First-principles data

Task: estimate the PBEsol result for a film, in (10-10) orientation, of BaO (approx. thickness 8 Å, Sr instead of the outermost Ba).
Answer: valence band maximum below the vacuum level 3.25 eV

Q: What does PBEsol give for La2RhAl4Ge2 (space group I4/mmm)?
A: The lowest zone-center optical phonon frequency (negative if imaginary) is 75.78 cm-1.

Q: What does HSE06 give for the point defect P_Te (site 1 of 3) in MgCd5Te6 (space group P-4m2) (1/12 substitution) (remark: doubtful)?
A: The total spin moment m_s of the cell is 0.250 Bohr magnetons and the maximum spin magnetic moment on a single atom is 0.046 Bohr magnetons.

Q: What does HSE06 give for the neutral point defect V_Ir in IrAsTe (space group Pmn21) (24-site supercell)?
A: The calculated HOMO-LUMO energy gap ΔE_HL is 0.000 eV.

Q: What does TM give for the neutral point defect V_Si in Pt5AlSi (space group P4/mmm) (supercell size: 28 atoms, reference: pure elements) (remark: doubtful: it includes the strain energy of another functional's geometry)?
A: The defect formation energy is 4.83 eV.

Task: estimate the TM result for the (11-20) face of NaCd4P3 (space group R-3m) (film thickness 10.8 Å).
Answer: EA 4.38 eV

Q: What does PBEsol give for V substituting for Ti in Mg2TiO4 (space group Pbam) (1 in 4)?
A: The substitution energy is 2.43 eV.

Q: What does r2SCAN+D3(BJ) give for the neutral point defect As_Ga (site 4 of 4) in InGa4NAs4 (space group Cm) (supercell size: 30 atoms, reference: pure elements) (remark: doubtful)?
A: The defect formation energy is 2.67 eV.

Q: What does LDA give for the (101) face of Hg2SiS4 (space group I-42m) (film thickness 5.0 Å)?
A: The EA is 4.33 eV.

Q: What does HSE06 give for the neutral point defect V_W (next to 6 Mo and 2 W) in ordered NbW2.5Mo2.5 (space group C2/m) (36-site supercell)?
A: The D(E) averaged from about 0.4 eV below to about 0.4 eV above E_F is 0.444 states/eV per atom.

Q: What does PBEsol give for W2RuSe4 (space group P-1)?
A: The E_form is -0.49 eV/atom.

Task: estimate the PBEsol result for Mg2SnSiP4 (space group I-4).
Answer: Debye temperature Θ_D from the average sound velocity 370.0 K

Task: estimate the PBEsol result for V11Co (space group Immm).
Answer: B_0 206 GPa

Task: estimate the PBEsol result for the point defect Ba_Ca in Ca4Bi6O13 (space group Pm) (1/8 substitution) (remark: doubtful: the cell isn't fully relaxed).
Answer: substitution energy 0.86 eV

Q: What does r2SCAN give for Ti4Bi3Sb (space group R3)?
A: The calculated density is 9.259 g/cm³, the average nearest-neighbor distance is 2.848 Å, the length of lattice vector a is 7.860 Å, the c-axis length is 9.453 Å, the average distance from Bi to its 13 nearest neighbors is 3.178 Å and the average distance from Sb to its 13 nearest neighbors is 3.166 Å.

Task: estimate the r2SCAN+D3(BJ) result for a freestanding sheet of Mo3Re2S10 (space group Cm) (layer count 1).
Answer: calculated band gap E_g 0.23 eV

Q: What does PBEsol give for La2Co2BC3 (space group P1) (remark: doubtful: the average over energy may be far from the value at the Fermi level itself, and can even change the other way)?
A: The D(E) averaged from about 0.4 eV below to about 0.4 eV above E_F is 0.516 states/eV per atom.

Q: What does HSE06 give for the point defect Zr_Al (site 2 of 2) in CaAl2O4 (space group P21/m) (1/8 substitution)?
A: The substitution energy is 3.09 eV.

Task: estimate the PET-OMat-S (machine-learned potential) result for SnPbSi4Ge6 (space group C2).
Answer: polycrystalline transverse sound velocity 2.834 km/s and Debye temperature Θ_D from the average sound velocity 320.9 K

Task: estimate the r2SCAN result for the point defect As_N (next to 4 In and 2 Sc) in YSc2In3N6 (space group Pmmm) (1/24 substitution).
Answer: substitution energy 2.83 eV

Task: estimate the rVV10 result for a sheet of CoI3 (space group C2/m) (2 layers).
Answer: valence band maximum below the vacuum level 5.55 eV

Task: estimate the PBEsol+U+SOC result for the (110) surface of Gd2AgZn (space group P4/mmm) (5.1 Å film).
Answer: calculated band gap E_g 0.00 eV

Task: estimate the HSE06 result for the neutral point defect Se_S (site 2 of 2) in ordered PbS0.75Se0.25 (space group R-3m) (32-site supercell).
Answer: calculated largest energy gap near the Fermi level 0.799 eV and calculated HOMO-LUMO energy gap ΔE_HL 0.799 eV

Q: What does LDA give for a neutral Mo vacancy (site 5 of 5) in Mo5S3Se7 (space group Cm) (45-atom cell)?
A: The calculated HOMO-LUMO energy gap ΔE_HL is 0.000 eV.

Q: What does r2SCAN+D4+SOC give for the (010) face of BaSI (space group C2/m) (film thickness 9.5 Å) (remark: doubtful: it includes the strain energy of another functional's geometry)?
A: The surface formation energy is 0.35 J m-2.

Q: What does PET-OMat-S (machine-learned potential) give for the point defect Nb_Ti (next to 1 Rh, 1 Ta and 9 Ti) in Ti8Ta2Rh (space group P-1) (1/24 substitution)?
A: The substitution energy is 0.12 eV.

Task: estimate the HSE06 result for the neutral point defect v_Te (site 5 of 5) in Mo2V2S3Te5 (space group P3m1) (supercell size: 36 atoms, reference: pure elements) (remark: doubtful: it includes the strain energy of another functional's geometry).
Answer: defect formation energy -0.41 eV

Q: What does r2SCAN give for the (110) face of TiVRuSn (space group F-43m) (film thickness 8.9 Å)?
A: The surface formation energy is 1.96 J m-2.

Task: estimate the PBEsol result for the (11-20) face of GaBP2 (space group P3m1) (film thickness 7.0 Å).
Answer: EA 4.28 eV

Task: estimate the PBEsol result for V3Ga2N (space group P4132).
Answer: E_form -0.70 eV/atom

Task: estimate the PBEsol result for the (100) face of CeCo2Ge2 (space group I4/mmm) (film thickness 8.0 Å) (remark: doubtful).
Answer: D(E) averaged from about 0.2 eV below to about 0.2 eV above E_F 1.529 states/eV per atom and spin polarization near E_F 36.88 %

Q: What does HSE06 give for the point defect Zn_Ge in chalcopyrite CdGeP2 (space group I-42d) (1/8 substitution) (remark: doubtful: it includes the strain energy of another functional's geometry)?
A: The substitution energy is 1.71 eV.